Computed values

| Compound | Case | Functional | Remark | Result |
|---|---|---|---|---|
| freestanding (011)-oriented HfO2 thin film 8 cation layers thick, cut from the ferroelectric orthorhombic Pca2_1 phase | bulk P ∥ c, 1×2 cell, 1 × [OH⁻(ads) on the +P face, H⁺(ads) on the −P face] per 74 Å² cell | PBEsol on r2SCAN+rVV10 geometries | not checked against measurements; includes the effect of the field from its faces' net charge | excess energy per surface area (mean of both faces, relative to the crystal and free H2O at 0 K) 1.429 J/m²; energy relative to the bulk monoclinic (P21/c) phase and free H2O at 0 K 474.2 meV per cation |
| a free-standing (001) film of 4 cation layers cut from tetragonal (P42/nmc) Hf0.5Zr0.5O2 | indexed on a 3.6 × 3.6 × 5.2 Å cell, Hf and Zr in alternate planes, in-plane lattice relaxed, with areas as cut, bare | r2SCAN+rVV10 | not checked against measurements; the film left that phase as it relaxed, and what it became depends on the search | excess energy per surface area (mean of both faces, relative to the crystal) 1.191 J/m²; energy relative to the bulk monoclinic (P21/c) phase 571.1 meV per cation; magnitude of the difference between its faces' vacuum levels 0.00 eV |
| freestanding (011)-oriented ZrO2 thin film 8 cation layers thick, cut from the ferroelectric orthorhombic Pca2_1 phase | polar axis ∥ c, double-sided H2O adsorption at 3 per 38 Å² per face | r2SCAN+rVV10 | not checked against measurements; includes the effect of the field from its faces' net charge | excess energy per surface area (mean of both faces, relative to the crystal and free H2O at 0 K) 0.039 J/m²; energy relative to the bulk monoclinic (P21/c) phase and free H2O at 0 K 46.4 meV per cation |